First-principles data

Co3Au3In2 [Pm] by r²SCAN -> density of states within about 0.4 eV of the Fermi level 0.463 states/eV per atom, largest spin moment on one atom 1.909 μB
CeIr3 [R-3m], -1.6% uniaxial strain along [11-20] by BEEF-vdW -> density of states within about 0.4 eV of the Fermi level 1.885 states/eV per atom, energy relative to the unstrained cell 2.973 meV/atom, uniaxial stress, positive in tension -3.081 GPa
ordered Hf0.75Ti0.25Fe2 [R3m], -1.5% biaxial strain in the (10-10) plane by r²SCAN (remark: doubtful) -> density of states within about 0.4 eV of the Fermi level 0.515 states/eV per atom, spin polarisation near the Fermi level -5.53 %, largest spin moment on one atom 2.443 μB, energy relative to the unstrained cell 6.548 meV/atom, mean in-plane stress, positive in tension -5.080 GPa
Ga6N2P3Sb [Pm] by SCAN -> density of states within about 0.4 eV of the Fermi level 0.083 states/eV per atom
AgBi2F8 [C2/m], at 15 GPa by r²SCAN -> density of states within about 0.4 eV of the Fermi level 0.516 states/eV per atom
NbCo3NiAg [Cc] by GGA-PBEsol -> density of states within about 0.4 eV of the Fermi level 1.157 states/eV per atom, spin polarisation near the Fermi level -38.39 %, largest spin moment on one atom 0.821 μB, energy relative to the R3m order 2.910 meV/atom
ordered MoSe1.5Te0.5 [Pm] by r²SCAN -> density of states within about 0.4 eV of the Fermi level 0.254 states/eV per atom
In2B6N5P3 [P3m1] by GFN1-xTB (tight binding) -> density of states within about 0.4 eV of the Fermi level 0.061 states/eV per atom
Mg6RhPt5 [Cmmm], -4.5% uniaxial strain along [010] by BEEF-vdW -> density of states within about 0.4 eV of the Fermi level 0.279 states/eV per atom, energy relative to the unstrained cell 8.175 meV/atom, uniaxial stress, positive in tension -3.692 GPa
In5Ga2As2Sb5 [R3m] by r²SCAN -> density of states within about 0.4 eV of the Fermi level 0.053 states/eV per atom
Fe7InCN [F-43m] by SCAN+rVV10 -> density of states within about 0.4 eV of the Fermi level 0.685 states/eV per atom, spin polarisation near the Fermi level -55.83 %, largest spin moment on one atom 3.147 μB
YNi4B [P6/mmm], at 7.5 GPa by r²SCAN+rVV10 -> density of states within about 0.4 eV of the Fermi level 0.528 states/eV per atom
AuCu3-type PuAl3, +1.5% biaxial strain in the (001) plane by r²SCAN -> density of states within about 0.4 eV of the Fermi level 0.924 states/eV per atom, energy relative to the unstrained cell 3.850 meV/atom, mean in-plane stress, positive in tension 2.264 GPa
SrLaAgZn [Cm] by HSE -> density of states within about 0.4 eV of the Fermi level 0.746 states/eV per atom
Hf2Nb3MoN6 [Amm2], -3% biaxial strain in the (001) plane by HSE -> density of states within about 0.4 eV of the Fermi level 0.259 states/eV per atom, energy relative to the unstrained cell 43.46 meV/atom, mean in-plane stress, positive in tension -22.58 GPa
Cu3ZnAl2 [Imma] by DFT-LDA -> density of states within about 0.4 eV of the Fermi level 0.199 states/eV per atom
Ti5Co2 [C2/c], at 10 GPa by DFT-LDA (remark: doubtful: the cell's symmetry or starting geometry may have kept it from a lower structure) -> density of states within about 0.4 eV of the Fermi level 1.071 states/eV per atom
Ba2SrCu3As3 [R32], +0.5% uniaxial strain along [11-20] by r²SCAN -> density of states within about 0.4 eV of the Fermi level 0.217 states/eV per atom, energy relative to the unstrained cell 0.192 meV/atom, uniaxial stress, positive in tension 0.556 GPa
Sr2Mg2SiGe [Pmma] by r²SCAN -> density of states within about 0.4 eV of the Fermi level 0.081 states/eV per atom, energy relative to the P4mm order -0.053 meV/atom
ZrCoGe [Pnma] by HISS -> density of states within about 0.4 eV of the Fermi level 0.451 states/eV per atom
Zr5O8 [R-3m] by r²SCAN -> density of states within about 0.4 eV of the Fermi level 0.228 states/eV per atom
CoCuO4 [I41md], at 16 GPa by GGA-PBEsol -> density of states within about 0.4 eV of the Fermi level 0.659 states/eV per atom, spin polarisation near the Fermi level -12.93 %, largest spin moment on one atom 0.828 μB
YbFe2Ge2 [I4/mmm], spins alternating (110) planes by r²SCAN (remark: doubtful) -> density of states within about 0.4 eV of the Fermi level 2.664 states/eV per atom, largest spin moment on one atom 2.632 μB
Ta5V3N6 [C2/m] by HSE12+SOC -> density of states within about 0.4 eV of the Fermi level 0.182 states/eV per atom
HfTiPt9In [I4/mmm] by GGA-PBEsol -> density of states within about 0.4 eV of the Fermi level 0.403 states/eV per atom
PtZn [Pmmn] by GGA-PBEsol -> density of states within about 0.4 eV of the Fermi level 0.361 states/eV per atom, shear modulus (Hill average) 55.80 GPa, Young's modulus (Hill average) 152.6 GPa, Poisson's ratio (Hill average) 0.367, longitudinal speed of sound in a polycrystal 4.195 km/s, transverse speed of sound in a polycrystal 1.922 km/s
Mo2CrRuN4 [P-3m1], P-3m1 order with 9% unlike pairs by r²SCAN -> density of states within about 0.4 eV of the Fermi level 0.676 states/eV per atom, energy relative to the P-3m1 order with 18% unlike pairs 100.2 meV/atom
YRu3AlSn [P6_3/mmc], +2.4% biaxial strain in the (0001) plane by HSE -> density of states within about 0.4 eV of the Fermi level 0.629 states/eV per atom
Cr3W6Mo2 [C2/m] by HISS -> density of states within about 0.4 eV of the Fermi level 0.369 states/eV per atom
HfFe2Pd9 [P4/mmm], -1% biaxial strain in the (110) plane by HSE -> density of states within about 0.4 eV of the Fermi level 0.317 states/eV per atom, spin polarisation near the Fermi level -15.12 %, largest spin moment on one atom 3.874 μB
Ni5Ge [Cmme], no spin by r²SCAN -> density of states within about 0.4 eV of the Fermi level 1.358 states/eV per atom, energy relative to the ferromagnetic start 11.82 meV per Ni atom
Co5Pd2Ni5 [C2/m], -3% biaxial strain in the (010) plane by r²SCAN -> density of states within about 0.4 eV of the Fermi level 0.852 states/eV per atom, spin polarisation near the Fermi level -68.72 %, largest spin moment on one atom 2.016 μB, energy relative to the unstrained cell 21.19 meV/atom, mean in-plane stress, positive in tension -10.39 GPa